crystal  space group  case  theory  remark  result  observed
WMo  Cmmm  -0.75% biaxial strain in the (010) plane  PET-OMAD-S (machine-learned potential)  -  V/N 15.4 A^3/atom  -
GeSn₄C  #44  -  DFT (PBEsol)  -  near-Fermi-level density of states (DOS, window half-width ≈ 0.2 eV) 0.282 states/eV per atom  -
LiBiV₄O₁₂  #2  under 5 GPa pressure  DFT (PBEsol)  doubtful  effective mass of electrons 1.89 m₀  -
BeZnSe2  I-42d  -  DFT (PBE)  -  effective mass of electrons 0.17 m₀  -
CdZnO₂  #160  cell parameters taken from MgZnO₂  mBJ  -  theoretical smallest direct gap 1.539 eV  -
rock-salt potassium fluoride  -  -  DFT (PBE)  -  isotropic Poisson ratio (VRH) 0.256; vL (polycrystal) 4.634 km s⁻¹; aggregate shear-wave velocity VS 2.655 km s⁻¹; Debye temperature from elastic wave velocities 324.0 K  Poisson's ratio = 0.28, longitudinal speed of sound = 4.651 km/s (rock salt, 298 K, Hill average of single-crystal constants, ultrasonic pulse), transverse speed of sound = 2.548 km/s (NaCl structure, polycrystal, derived from elastic constants and density, VRH average), Debye temperature = 335 K
GeSc₂Se₂Te₂  #119  ε_biax = +1.6% in the (001) plane, all other strains zero  hybrid DFT (HSE06)  doubtful: the step to a band edge, which was taken from another method's bands, may not hold here  theoretical smallest direct gap 0.996 eV  -
PbCd₅S₃Se₃  #8  -  DFT (PBEsol)  -  effective mass of electrons 0.19 m₀  -
CuAlTi₂O₆  #146  ε_biax = +2.4% in the (0001) plane  r2SCAN+D3(BJ)  doubtful  relative permittivity εr (electronic contribution, averaged over directions) 8.001; directionally averaged long-wavelength refractive index 2.829  -
Ti₄ZrN₅  #166  -  PET-OMat-S (machine-learned potential)  -  Voigt–Reuss–Hill shear modulus 147.7 GPa; polycrystalline Young's modulus (Hill) 373.2 GPa; elastic stiffness coefficient c11 446.8 GPa; elastic stiffness coefficient c12 157.2 GPa; elastic stiffness coefficient c13 180.3 GPa; elastic stiffness coefficient c33 433.7 GPa  -
In₅Cl₉  #167  ε_biax = +2.4% in the (0001) plane  DFT (PBEsol)  doubtful  hole conductivity effective mass (directional harmonic mean) 3.579 m₀  -
CoNiGe₄  #166  [0001] axis strained uniaxially by +1%  DFT-LDA  -  near-Fermi-level density of states (DOS, window half-width ≈ 0.2 eV) 0.319 states/eV per atom; elastic strain energy 0.588 meV atom⁻¹; uniaxial stress (tension positive) 1.225 GPa  -
GaBSF₄  #216  -  SevenNet-0 (machine-learned potential)  -  lowest zone-center optical phonon frequency (negative if imaginary) 68.69 cm^-1  -
NiCO3  R-3c  -  DFT (PBEsol)  doubtful  effective mass of electrons 5.12 m₀  -
AgCuGa₂Se₄  #82  ε_biax = +1% in the (001) plane  DFT (PBE)  -  lattice constant a 5.900 Å; lattice parameter c 11.21 Å; crystallographic density Dx 5.337 g/cm^3; mean nearest-neighbour distance 2.490 Å; minimum distance from Se to its nearest neighbors 2.465 Å; maximum distance from Se to its first-shell neighbors 2.643 Å  -
Zn₃Pt₃Si₂  #47  under 8 GPa pressure  DFT-LDA  doubtful: the k-mesh, or the interpolation on it, may be too coarse  near-Fermi-level density of states (DOS, window half-width ≈ 0.2 eV) 0.273 states/eV per atom  -